Computed values

compound  space group  system  theory  average DOS within approximately ±0.4 eV of the Fermi level [states/eV per atom]
TiSeTe  P-6m2  Sb substituting for Te, 1 in 8  optB88-vdW  0.714
orthorhombic PdGe  -  Si dopant on a Ge site, 25% Si doping  DFT-PBE  0.294